{"compound": "hexagonal Ta₂TiN₃ (tantalum titanium nitride)", "space_group": "P6₃/mmc", "method": "PET-MAD-S 1.6 (machine-learned potential)", "remark": "without LO-TO splitting", "highest Γ-point phonon frequency [cm^-1]": 548}
{"compound": "C54 niobium disilicide", "space_group": "Fddd", "method": "DFT (PBEsol)", "lowest Γ-point phonon frequency excluding acoustic modes (imaginary reported as negative) [cm^-1]": 189.8}
{"compound": "orthorhombic ordered Sc₀.₆₂₅In₀.₃₇₅N", "space_group": "Immm", "method": "DFT (r2SCAN)", "electron effective mass [m₀]": 0.41}
{"compound": "Cd2SnSiAsSb3", "space_group": "P1", "method": "HISS", "electron effective mass [m₀]": 0.06}
{"compound": "L10 VPt", "system": "+1.5% biaxial strain in the (100) plane", "method": "vdW-DF2", "density of states within about 0.2 eV of the Fermi energy [states/eV per atom]": 0.964, "mean Fermi velocity ⟨v_F⟩ [10⁵ m/s]": 3.647, "strain energy per atom [meV atom⁻¹]": 9.035, "mean in-plane normal stress in the tension-positive convention [GPa]": 6.114}
{"compound": "rhombohedral AuAgCl₆ (gold silver chloride)", "space_group": "R3̄", "method": "HISS", "average volume per atom [Å3/atom]": 24.9}
{"compound": "rhombohedral MgHgZn₂S₄ (magnesium mercury zinc sulfide)", "space_group": "R3m", "method": "MACE-MPA-0 (machine-learned potential)", "single-crystal elastic constant C44 [GPa]": 19.87, "VRH Poisson's ratio": 0.328, "longitudinal wave velocity of the polycrystalline aggregate [km/s]": 4.481, "v_t (polycrystal) [km/s]": 2.270, "elastic-constant Debye temperature T_D [K]": 267.9}
{"compound": "cubic Ba₂InPO₆", "space_group": "Fm3̄m", "system": "+2.25% biaxial strain in the (001) plane", "method": "PET-OMat-S (machine-learned potential)", "remark": "without LO-TO splitting", "highest Γ-point phonon frequency [cm^-1]": 666}
{"compound": "orthorhombic Li₂PbTe₃ (lithium lead telluride)", "space_group": "Imm2", "method": "hybrid DFT (HSE06)", "computed band-gap energy [eV]": 0.59}
{"compound": "monoclinic CdHgZn₂S₄ (cadmium mercury zinc sulfide)", "space_group": "Cm", "system": "+1.5% uniaxial strain along [010]", "method": "MACE-MPA-0+D3(BJ) (machine-learned potential)", "strain energy per atom [meV atom⁻¹]": 0.902, "uniaxial stress (+ tensile, − compressive) [GPa]": 0.856}
{"compound": "orthorhombic BaAu₂SnS₄ (barium gold tin sulfide)", "space_group": "I222", "method": "DFT (r2SCAN)", "lowest Γ-point phonon frequency excluding acoustic modes (imaginary reported as negative) [cm^-1]": 39.53}
{"compound": "Ti2GaN", "space_group": "R-3m", "method": "WC", "density of states within about 0.2 eV of the Fermi energy [states/eV per atom]": 0.426, "mean Fermi velocity ⟨v_F⟩ [10⁵ m/s]": 3.304}
{"compound": "trigonal intermetallic Hf₂TiPt₉", "space_group": "P3̄m1", "method": "MACE-MPA-0 (machine-learned potential)", "bulk modulus B_0 [GPa]": 250}
{"compound": "AlHI", "space_group": "Immm", "method": "M05-2X", "computed smallest direct gap [eV]": 3.594}
{"compound": "tetragonal intermetallic Zr₂RuIn", "space_group": "P4/mmm", "method": "DFT (PBEsol)", "calculated density [g cm⁻³]": 8.540, "mean NN distance [angstrom]": 2.869, "lattice parameter along the a axis [angstrom]": 3.149, "c [angstrom]": 7.813, "average distance from the Ru site to its 8 nearest neighbors [angstrom]": 2.775}
{"compound": "trigonal CaScCu₂Si₂ (calcium scandium copper silicide)", "space_group": "P3̄m1", "system": "on the lattice of CaScCu2Ga2", "method": "DFT (PBEsol)", "ρ_ab (phonon-limited, 300 K) [μΩ cm]": 18.30, "phonon-limited resistivity along the c axis at 300 K [μΩ cm]": 67.84, "electron-phonon coupling constant λ": 0.234, "average distance an electron travels between collisions at 300 K [nm]": 11.07}
{"compound": "tetragonal K₄InBr₅ (potassium indium bromide)", "space_group": "I4/m", "method": "PET-MAD-S 1.6+D3(BJ) (machine-learned potential)", "E_form [eV atom⁻¹]": -1.89}
{"compound": "cubic gallium niobate", "space_group": "F4̄3m", "system": "-0.75% uniaxial strain along [110]", "method": "LAK", "computed band-gap energy [eV]": 5.16}
{"compound": "tetragonal intermetallic Ti₄TaMo₃Al₂", "space_group": "P4mm", "method": "MACE-MPA-0 (machine-learned potential)", "lowest Γ-point phonon frequency excluding acoustic modes (imaginary reported as negative) [cm^-1]": 46.72}
{"compound": "orthorhombic intermetallic Y₂RuNiZn", "space_group": "Imm2", "system": "+2% biaxial strain in the (001) plane", "method": "DFT (PBEsol)", "density of states within about 0.2 eV of the Fermi energy [states/eV per atom]": 0.719, "strain energy per atom [meV atom⁻¹]": 7.299, "mean in-plane normal stress in the tension-positive convention [GPa]": 2.962}
{"compound": "monoclinic HgZn₂Te₃ (mercury zinc telluride)", "space_group": "C2", "method": "DFT (PBEsol)", "average volume per atom [Å3/atom]": 26.8}
{"compound": "BaRaZrSnO6", "space_group": "F-43m", "method": "DFT-LDA", "average volume per atom [Å3/atom]": 14.1}
{"compound": "hexagonal Zr₄InSnN₂ (zirconium indium tin nitride)", "space_group": "P6̄m2", "method": "DFT (r2SCAN)", "E_form [eV atom⁻¹]": -1.23}
{"compound": "CsCl-type AuMg", "system": "+1.5% biaxial strain in the (001) plane", "method": "HSE12+SOC", "computed band-gap energy [eV]": 0.00}
{"compound": "Ti3CN2", "space_group": "Cm", "method": "DFT (r2SCAN)", "average volume per atom [Å3/atom]": 10.1}
{"compound": "ZrWB4", "space_group": "Immm", "method": "RPA@PBEsol", "remark": "doubtful: it includes the strain energy of another functional's geometry", "E_form [eV atom⁻¹]": -0.58}
{"compound": "orthorhombic YInS₃ (yttrium indium sulfide)", "space_group": "Pnma", "method": "DFT (r2SCAN)", "remark": "without LO-TO splitting", "highest Γ-point phonon frequency [cm^-1]": 332}
{"compound": "tetragonal intermetallic NiCo₂Al₃", "space_group": "P4/mmm", "method": "hybrid DFT (HSE06)", "computed band-gap energy [eV]": 0.00}
{"compound": "rhombohedral CdIn₂SnO₆ (cadmium indium tin oxide)", "space_group": "R3", "method": "DFT (r2SCAN)", "electron effective mass [m₀]": 0.19}
{"compound": "orthorhombic Hf₃GeC", "space_group": "Cmcm", "method": "DFT (r2SCAN)", "remark": "without LO-TO splitting", "highest Γ-point phonon frequency [cm^-1]": 628}
{"compound": "KAlSeTe", "space_group": "I212121", "system": "+3.6% uniaxial strain along [010], other dimensions held", "method": "DFT-LDA", "strain energy per atom [meV atom⁻¹]": 6.972, "uniaxial stress (+ tensile, − compressive) [GPa]": 1.949}
{"compound": "rhombohedral In₂Ga₂As₃Sb", "space_group": "R3m", "method": "DFT (PBEsol)", "lowest Γ-point phonon frequency excluding acoustic modes (imaginary reported as negative) [cm^-1]": 35.49}